Calculated properties

Crystal  Space group  Case  Method  Remark  WF [eV]
Hf₂AlC MAX phase (101̄0)  P6₃/mmc, no. 194  5.6-Å-thick slab  DFT-PBEsol  -  4.29
Mg1 Sr5 (101̄0)  R32, no. 155  6.0-Å-thick slab  DFT-PBEsol  -  2.56
Hf2 N5 Nb1 Zr2 (110)  I4mm, no. 107  9.0-Å-thick slab  r2SCAN+SOC  -  2.18
Al3 Co2 Ru1 (110)  P4/mmm, no. 123  4.1-Å-thick slab  DFT-HSE06  doubtful: the cells may be in different spin or electronic states, so their differences needn't come from the stated change  4.62
Al2 Mg2 Zn3 (010)  C2/m, no. 12  10.2-Å-thick slab  DFT-r2SCAN  -  4.20
Co1 Cu1 (101̄1)  R3̄m, no. 166  6.4-Å-thick slab  DFT-r2SCAN  -  4.74
Cd1 Cl2  -  neutral missing cadmium atom in a sheet, 36-site supercell  DFT-PBEsol  -  7.91
Fe1 Ir2 Pt1  -  thin (100)-oriented layer, t ≈ 8 Å, outermost Fe atoms replaced with Ru  DFT (LDA)  -  5.60
ZrInAl2  I-4m2  (100) surface, 8.0 Å film  DFT-HSE06  -  4.22
MoPd5  Cmmm  (010) surface, 5.8 Å film  MS-B86bl  -  4.24
Cu1 Sr2 (101)  I4/mcm, no. 140  5.1-Å-thick slab  DFT-HSE06  -  2.45
Ni1 Ru3 (112̄0)  P6̄m2, no. 187  6.7-Å-thick slab  HISS  -  4.42
Pt3Ge2Si2  C2/m  (001) surface, 5.0 Å film  DFT-HSE06  -  4.82
Pb1 Sr2 (001)  Pnma, no. 62  15.1-Å-thick slab  DFT (LDA)  -  1.83
La3 P1 Se2 (001)  Immm, no. 71  6.4-Å-thick slab  r2SCAN+SOC  doubtful  2.47
La3 N6 Ti2 (101)  I4/mmm, no. 139  7.7-Å-thick slab  HISS  -  4.39
Fe5Ir  P4/mmm  (110) surface, 7.9 Å film  r2SCAN+rVV10  -  5.04
Bi1 Sc5 Se4 (100)  Immm, no. 71  7.8-Å-thick slab  BEEF-vdW  -  3.69
Al1 Zn1 Zr2 (100)  I4/mmm, no. 139  4.3-Å-thick slab  r2SCAN+SOC  -  3.56
Ni2AgSn  Ama2  (100) surface, 8.8 Å film  rMS-RPBEl  -  4.48
Ge2 Pd3 Si1 Ti3 (101̄0)  P6̄2m, no. 189  22.6-Å-thick slab  DFT-HSE06  -  3.63
ZrInSn  Cmcm  (001) surface, 8.3 Å film  DFT-HSE06  -  4.03
LaPd2Sn2  C2/m  (100) surface, 8.4 Å film  DFT-PBEsol  -  4.12
Ge6 Ir4 La1 (001)  I4̄2m, no. 121  8.9-Å-thick slab  optB88-vdW  -  4.66